DFT results

Compound	System	Method	Remark	Binding energy (positive if bound) relative to interstitial F 1.8 Å into the amorphous HfO2 (Fermi level at the VBM of monolayer WSe2) [eV]
Se vacancy with added F near the interface of amorphous HfO2 on monolayer WSe2	1.6 Å into the monolayer WSe2 from interface 1	HSE06+D3(BJ)	one site in one model; not checked against measurements	1.36